Within DFT (r2SCAN), Li2TiS3 (space group Immm) is found to have a heat of formation of -1.51 eV per atom.
YFeB4 (space group Cmmm) (spin polarization neglected) was studied in DFT (r2SCAN), where its heat of formation equals -0.57 eV per atom.
MgTiSeCl3 (space group P3m1) was studied in r2SCAN+U+rVV10, where its volume per atom equals 22.7 Å³ per atom.
LaIrBH (space group P4/nmm) was studied in DFT (r2SCAN), where its bulk elastic modulus equals 116 GPa.